Computed values

Within PBEsol ΔSCF on r2SCAN+rVV10 geometries, an O atom (bonded to H and C, and to Al of the surface) of intact adsorbed MeOH on clean α-Al2O3(0001) (adsorbed at a surface density of 0.73 × 10¹⁴ per cm²) (remark: not checked against measurements) is found to have an O 1s core-level shift (CLS) with respect to O bonded to H and C in gas-phase MeOH of 1.13 eV.
S in place of one Al atom 4.9 Å below the Al/Sc-terminated Al3Sc(111) surface was studied in RPBE on rescaled rev-vdW-DF2 geometries (remark: the same calculation in rev-vdW-DF2 missed its lab check on pure metals), where its E_f(S_Al) referenced to H2S(g) − H2(g) and solid Al equals 0.65 eV.
A Si_C-H_i pair in diamond (carbon) (charge +1, atom: Si with 4 C at 1.72 to 1.74 Å, part of the defect) was studied in PBEsol ΔSCF on r2SCAN geometries (remark: such values missed their lab check; the frozen core may make Si's shifts 10 to 20% too large), where its Si 2p XPS chemical shift vs. Si on the C site (q = 0) equals 0.93 eV.
Sc-doped, O-deficient tetragonal Hf0.5Zr0.5O2 (P42/nmc) with Sc on 6.25% of cation sites and compensating vacancies on 1.56% of O sites (relaxed lattice parameters and positions (zero stress), one Hf15Zr15Sc2O63 SQS, no configurational averaging) was studied in r2SCAN meta-GGA (remark: the same calculation in r2SCAN+rVV10 missed its lab check; functionals disagree widely), where its ε_r^S (static, mean) equals 81.7, its smallest principal component of the clamped static dielectric tensor equals 19.3, its middle principal static relative permittivity at fixed strain equals 72.7 and its ε_max^S (static, largest principal value) equals 153.2.
Within PBE0-D3(BJ), gaseous CH3CHNH is found to have a molecular dipole moment of 2.07 D, an E_HOMO of -7.61 eV, a calculated E_LUMO − E_HOMO of 7.45 eV, a vibrational energy at 0 K of 180.3 kJ mol⁻¹ and a S_m° (T = 298 K) of 262 J/(mol K).
Within r2SCAN meta-GGA, a free-standing 0.57 nm thick (110) film of CuAl2 in I4/mcm (5 atomic layers, both faces Al-terminated and cut 1.35 Å above the next Al layer) is found to have a separation of atomic planes 1 and 2 from the top after relaxation of 1.351 angstrom, a separation of atomic planes 2 and 3 from the top after relaxation of 0.772 angstrom and a separation of atomic planes 3 and 4 from the top after relaxation of 0.772 angstrom.
A surface Ru atom (bonded to 6 Al and 4 Ru, and to 2 Cl of the adsorbate; 0.2 Å above the adsorbate-free surface's top heavy atom) beside reacted SnCl4 (split into Cl2Sn (on Ru) and 2 × Cl (on Al and Ru)) on bare, unpassivated (110) RuAl (adsorbed at a surface density of 1.00 × 10¹⁴ per cm²) was studied in RPBE ΔSCF on r2SCAN+rVV10 geometries (remark: its lab check passed, but had no case like this; its calibration, in a metal, may not carry over; other products may be lower), where its Ru 3d5/2 binding energy (referenced to the Fermi level, calibrated to one measured line) equals 278.89 eV.
A C_i-C_i pair in 4H-silicon carbide (4H polytype, charge +2, Cs symmetry, local vibrational mode: the 4th highest of 4, in a phonon gap) was studied in r2SCAN meta-GGA (remark: its lab check passed, but had no case like this), where its harmonic isotopic shift Δν of the doubly labelled ¹³C₂ defect relative to the ¹²C₂ defect equals -4.1 cm^-1 and its harmonic isotopic shift Δν relative to ¹²C on ¹³C labeling of a single site 1.36 Å from the C of the defect equals -12.0 cm^-1.
Within r2SCAN+rVV10 with HSE06 band edges + a hydrogenic model with r2SCAN's band mass, the point defect C_Te in alpha-antimony telluride (6c site, 3 Sb neighbors, mean distance 3.00 Å, chemical potentials giving the lowest formation energy: Δμ(C) = 0 eV, Δμ(Te) = -0.22 eV (elemental references)) (remark: an unsure finite-size correction; not checked against measurements) is found to have a formation energy at the VBM for charge state 0 of 3.85 eV and a formation energy at the VBM for charge state -1 of 3.85 eV.
Within optB88-vdW//rev-vdW-DF2, the reaction Rh(acac)(CO)2(g) + 19/2 O3(g) → Rh(s) + 3 CO2(g) + 4 CO(g) + 19/2 O2(g) + 7/2 H2O(g) (acac: acetylacetonate) (remark: this method missed its lab check, putting depositions too far uphill) is found to have a reaction energy without zero-point or thermal corrections of -28.82 eV, a reaction free energy at 200 °C with each gas at 1 bar of -35.58 eV, a reaction free energy at 300 °C with each gas at 1 bar of -36.96 eV and a reaction free energy at 400 °C with each gas at 1 bar of -38.31 eV.
An O atom (bonded to 2 In and 2 Zn; 2.59 Å from the defect) at interstitial H (charge -1; as H on metal; nearest metals In at 1.8 Å, Zn at 2.1 Å, In at 2.6 Å, Zn at 2.8 Å and In at 3.0 Å) in amorphous In-Ga-Zn-O (In:Ga:Zn = 4:1:1) was studied in r2SCAN meta-GGA (remark: not checked against measurements; a learned potential made the glass; usually not the lowest form at this charge; without the cell's charged background, about 0.2 eV higher per unit of positive charge; with the core hole its sign may differ), where its initial-state O 1s core-level binding energy shift relative to the O average in the defect-free film equals 0.12 eV and its initial-state contribution to the O 1s binding energy shift, referenced to the same atom with no defect present equals -0.01 eV.
Within scalar-relativistic Hartree-Fock, an isolated neutral Ne–Pb atom pair (state: lowest found, energy reference: free atoms) (remark: not checked against measurements; lacks spin-orbit coupling, which matters here) is found to have an energy relative to the separated atoms at R = 0.9 Å of 170.5 eV, an energy relative to the separated atoms at R = 1 Å of 111.1 eV, an energy relative to the separated atoms at R = 1.1 Å of 71.21 eV, an energy relative to the separated atoms at R = 1.2 Å of 45.62 eV, an energy relative to the separated atoms at R = 1.3 Å of 29.40 eV and an energy relative to the separated atoms at R = 1.4 Å of 19.13 eV.
The reaction O-[C4H12NSi]* + HfCl4 → O-HfCl3* + [C4H12NSi]Cl at a full inhibitor layer of bis(dimethylamino)dimethylsilane (bound by SiMe2(NMe2)2 + H* → SiC4H12N* + C2H7N; 2.0 per nm²) on β-Si3N4(0001) slab carrying 6.0 OH and 6.0 NH surface groups per nm² (1.50 nm² supercell) was studied in r2SCAN+rVV10 (remark: the slab has a lower form), where its partial charge of the reacting O atom at the transition state from Bader analysis equals -1.56 e, its partial charge of the reacting Si atom at the transition state from Bader analysis equals 2.96 e, its partial charge of the reacting Hf atom at the transition state from Bader analysis equals 2.51 e and its partial charge of the reacting Cl atom at the transition state from Bader analysis equals -0.73 e.
Within r2SCAN+rVV10, the etch step (*Si)2SiH2 → the surface without it + SiH2(g) (SiH2 leaving; once the site has reacted with 1 H2) on silicon (100) surface in the 2×1 reconstruction with one hydrogen atom at each end of every dimer (1.18 nm² surface cell) is found to have a change in outward dipole moment per cell after the reaction step and removal of any gaseous product, relative to the surface before the step of -0.03 e Å.
Within rev-vdW-DF2//r2SCAN+rVV10, the reaction Ru(dmbd)(CO)3 → Ru(dmbd)(CO)2* + CO* (Ru(dmbd)(CO)3 = tricarbonyl(2,3-dimethylbutadiene)ruthenium) on clean platinum (111) surface (1.07 nm² supercell) (remark: r2SCAN+rVV10 missed its lab check on barriers; its electronic state is in doubt; the adsorbed molecule has a nearly broken bond) is found to have an E_a from the adsorbed state of 0.17 eV.
the Hf-Ga compound HfGa in #57 (crystal structure from r²SCAN, lattice constants ordered c < b < a) was studied in r2SCAN+SOC + Boltzmann transport with a constant mean free path (remark: the same calculation in r2SCAN missed its lab check; so anisotropic that a polycrystal's value can lie far from the mean), where its single-band carrier concentration at 295 K from the absolute value of the mean R_H equals 1.48 ×10²² cm⁻³ and its Hall mobility per nm of mean free path at 295 K equals 1.40 cm² V⁻¹ s⁻¹.